{"compound": "HfTa", "space_group": "Pm-3m, cubic", "system": "-1.5% biaxial strain parallel to (001)", "method": "PBEsol", "softest optical mode frequency at q = 0 (negative if unstable) [1/cm]": 141.1}
{"compound": "NiWO4", "space_group": "P2/c", "system": "+4.5% uniaxial strain along [010], other dimensions held", "method": "HSE06", "magnetic moment [μB/atom]": 0.3}
{"compound": "La₂MnPt₃As₄", "space_group": "P-4m2, tetragonal", "system": "moments aligned ferromagnetically", "method": "HSE06", "magnetic moment [μB/atom]": 0.4}
{"compound": "Rb3CoH6", "space_group": "Fm-3m", "method": "LDA", "bulk modulus K [GPa]": 30}